When neutral V(Cl) (site 1 of 2) in Na₃LuCl₆ (R3) (30-atom cell) is calculated with GGA-PBEsol, the net spin magnetic moment per cell is 1 Bohr magnetons and the maximum spin magnetic moment on a single atom is 0.103 Bohr magnetons. We ran r²SCAN on the (010) surface of Ag₂TeS₃ (Cc) (5.7 Å film) and found that its electron affinity χ is 3.62 eV. We ran M11 on SnGe₃O₈ (C2/m) and found that its calculated widest band gap in the vicinity of the Fermi level is 9.517 eV and its calculated E_gap (HOMO-LUMO) is 9.517 eV. We ran HSE06 on K₄Cd₂PbSn (Amm2) and found that its calculated band gap is 0.30 eV. When Sc8Ta (I4/mmm) is calculated with r2SCAN+SOC, the mean atomic volume is 23.8 Å³/atom. When a freestanding sheet of In₂S₂Se (R3̄m) (2 layers) is calculated with rVV10 (remark: doubtful: the cells may differ in a second way, such as a distortion that only some of them made, so their differences needn't come from the stated change), the CBM effective mass is 0.28 m_0. When Ru2GeSi (Fm-3m) is calculated with r²SCAN, the mean atomic volume is 13.0 Å³/atom. We ran MACE-MPA-0 (machine-learned potential) on the (001) surface of Ni₂GaP (P2₁/c) (7.8 Å film) and found that its E_surf is 1.60 J/m2. We ran r²SCAN on the (110) surface of Ti₂InAl (P4/mmm) (4.1 Å film) and found that its N(E) within ~0.2 eV of E_F is 2.049 states/eV per atom. When MgCoF5 (C2/c) is calculated with r²SCAN (remark: not the ground state), the unit cell dimension a is 8.382 Å, the length of lattice vector b is 6.115 Å and the cell parameter along the c axis is 7.259 Å. When Sc₃Zr (P6̄m2) is calculated with r²SCAN, the enthalpy of formation is 0.00 eV atom⁻¹. We ran BEEF-vdW on SnGe₃Se₈ (C2) and found that its mean atomic volume is 31.2 Å³/atom. When the (110) surface of IrIn₂ (Fm3̄m) (8.9 Å film) is calculated with HSE06 (remark: doubtful), the N(E) within ~0.2 eV of E_F is 0.389 states/eV per atom. When the (100) surface of TiNb₃C₂N₂ (I4/mmm) (6.6 Å film) is calculated with r²SCAN, the mean NN distance is 2.117 Å, the distance between the top and bottom atomic planes of the slab is 4.681 Å and the separation of the closest pair of atoms is 2.015 Å. We ran PET-OMat-S (machine-learned potential) on neutral V(Zr) (site 2 of 3) in Zr₅Ru (P4/mmm) (24-atom cell, Zr-rich) and found that its formation energy E_f is 2.77 eV. When TiWMo₂Se₄Te₄ (Cm) is calculated with rev-vdW-DF2, the enthalpy of formation is -0.47 eV atom⁻¹. We ran N12 on neutral V(Cu) in CuGa₂Te₄ (I4̄2m) (35-atom cell, from the pure elements) (remark: doubtful: it includes the strain energy of another functional's geometry) and found that its formation energy E_f is 0.36 eV. We ran rev-vdW-DF2 on the (100) surface of tetragonal zircon BiVO₄ (11.0 Å film) and found that its calculated direct band gap is 2.649 eV. We ran HSE06 on the (101) surface of Zr2N2O (I4/mmm) (11.3 Å film) and found that its calculated band gap is 3.10 eV. We ran HSE06 on Se(Cd) in CdSiP₂ (I4̄2d) (1 in 10) and found that its ΔE_sub is 2.36 eV. We ran HSE06 on Zn(Cu) (site 3 of 3) in Cu₂C₃S₃ (P1̄) (1 in 8) (remark: doubtful: it includes the strain energy of another functional's geometry) and found that its ΔE_sub is -0.63 eV. We ran PET-OMat-S (machine-learned potential) on Y₂Ag₂Sn (P4/mbm) and found that its bulk elastic modulus is 68 GPa. We ran HSE06 on the (112̄0) surface of FeCo₃Pd₂ (P3m1) (6.5 Å film) and found that its workfunction is 4.23 eV. When CsKCd2P2 (C2/m) is calculated with AM05, the harmonic average of the effective mass of holes over crystal directions is 0.087 m_0.